Calculated properties

DFT-r2SCAN predicts that Cu2PtTi (#11) (remark: doubtful: the average over energy may be far from the value at the Fermi level itself, and can even change the other way) has an electronic DOS in a window of about ±0.4 eV centered on the Fermi energy of 0.537 states/eV per atom.

DFT-HSE06 predicts that AgPd2Y5 (#69) has an electronic DOS in a window of about ±0.4 eV centered on the Fermi energy of 0.843 states/eV per atom.

rVV10 gives P substituting for Se (P_{Se}) (site 2 of 4) in Hf2Se8SnZr (#10) (sublattice concentration 1/16) an electronic DOS in a window of about ±0.4 eV centered on the Fermi energy of 0.313 states/eV per atom.

r2SCAN+D3(BJ) predicts that Mo3Se6Te2V (#6) has a volume of 21.4 Å3/atom.

mBEEF predicts that Mo substituting for Hf (Mo_{Hf}) in As2CrHf (#164) (sublattice concentration 1/8) has an electronic DOS in a window of about ±0.4 eV centered on the Fermi energy of 0.416 states/eV per atom, a spin polarisation near the Fermi level of -0.39 %, a total spin moment m_s of the cell of 0.195 μ_B and a largest on-site spin moment of 3.256 μ_B.

optB88-vdW gives SrAl5Ga (P4mm) a computed bandgap of 0.00 eV.

DFT-PBEsol predicts that Eu2Co3RuSi4 (C222) has a ρ_calc of 7.518 g/cm³, a mean nearest-neighbor separation of 2.421 Å, a unit cell dimension a of 5.574 Å, a b of 9.869 Å, a c of 5.574 Å and an average nearest-neighbor distance around Ru (CN = 4) of 2.325 Å.

MN15-L predicts that Pb substituting for Ta (Pb_{Ta}) (site 2 of 5) in NbTa11 (#65) (with 9.09% lead) has an electronic DOS in a window of about ±0.4 eV centered on the Fermi energy of 0.913 states/eV per atom.

r2SCAN+rVV10 predicts that an atomically thin sheet of Sb3Se4 (#166) (thickness of 2 layers) has an electronic DOS in a window of about ±0.2 eV centered on the Fermi energy of 0.385 states/eV per atom.

DFT-r2SCAN predicts that a neutral Ge vacancy (V_{Ge}) (site 3 of 3) in CGe5Si2 (#35) (calculated in a cell of 32 atoms) has a mean radial shift ⟨Δr⟩ of the defect's first neighbours (negative if inward) of -0.348 Å and a largest atomic shift in the host crystal of 0.468 Å.

SevenNet-0 (machine-learned potential) gives Ca3Pt4Si2 (#12) a volume of 20.6 Å3/atom.

PET-OMat-S (machine-learned potential) predicts that Ag10Au3Cu (#6) has a bulk modulus K of 98 GPa.

DFT-HSE06 gives a neutral Mo vacancy in LiYMo3O8 (P3m1) (26-atom cell) a mean radial shift ⟨Δr⟩ of the defect's first neighbours (negative if inward) of 0.100 Å and a largest atomic shift in the host crystal of 0.534 Å.

AM05 gives the (100) surface of matlockite-type BaFI (P4/nmm) (9.2 Å film) a valence band maximum below the vacuum level of 4.99 eV.

DFT-PBEsol predicts that S substituting for N (S_{N}) in In4NP3 (#25) (sublattice concentration 1/4) has a computed energy gap between occupied and unoccupied states of 0.000 eV.

DFT-PBEsol predicts that a (110) film of Pd2InAl (about 9 Å thick, with Zn for the outermost Al) (remark: doubtful) has an electronic DOS in a window of about ±0.2 eV centered on the Fermi energy of 0.410 states/eV per atom.

HSE12s predicts that a neutral Ca vacancy (V_{Ca}) in AuCaZn3 (#15) (calculated in a cell of 30 atoms) has an electronic DOS in a window of about ±0.4 eV centered on the Fermi energy of 0.355 states/eV per atom.

r2SCAN+SOC gives the (10-10) surface of TaTi2C3 (P-3m1) (10.7 Å film) (remark: doubtful: it includes the strain energy of another functional's geometry) a surface energy per unit area of 3.93 J/m^2.

WC predicts that the (010) surface plane of AlGaS2Se (#8) (7.5 Å thin film) has a conduction band minimum below the vacuum level of 3.68 eV.

MS0 predicts that Zn substituting for Co (Zn_{Co}) in CCoPtY2 (#123) (sublattice concentration 1/6) (remark: doubtful: it includes the strain energy of another functional's geometry) has a substitutional energy of 0.84 eV.

r2SCAN+rVV10 gives Pt4SSe2Te5 (P3m1) an electronic DOS in a window of about ±0.4 eV centered on the Fermi energy of 0.332 states/eV per atom.

DFT-HSE06 gives the (10-10) surface plane of In3Se (#166) (5.7 Å thin film) an electronic DOS in a window of about ±0.2 eV centered on the Fermi energy of 0.261 states/eV per atom.

DFT-HSE06 predicts that the neutral Li self-interstitial (Li_{i}) in ordered Cs0.6Li0.4Br (#44) (calculated in a cell of 30 atoms) has a computed maximum bandgap in the neighbourhood of the Fermi energy of 4.503 eV, a computed energy gap between occupied and unoccupied states of 0.274 eV, a total spin moment m_s of the cell of 1 μ_B and a largest on-site spin moment of 0.107 μ_B.

r2SCAN+rVV10+SOC predicts that Pt substituting for Ag (Pt_{Ag}) (next to 12 Ag) in Ag3Cu2 (#166) (sublattice concentration 1/21) has an electronic DOS in a window of about ±0.4 eV centered on the Fermi energy of 0.273 states/eV per atom.